Simulation summary

| Compound | Symmetry | System | Theory | Result |
|---|---|---|---|---|
| TiMo2Co2Si3 | Cmcm | at 4 gigapascals | DFT (PBEsol) | density of states within about 0.4 eV of the Fermi energy 0.476 states/eV per atom |
| LiGaGe | P63mc | biaxially strained by +2% in the (0001) plane | DFT (PBEsol) | E(ε) − E(0) 6.488 meV/atom; mean in-plane stress (negative in compression) 2.895 GPa |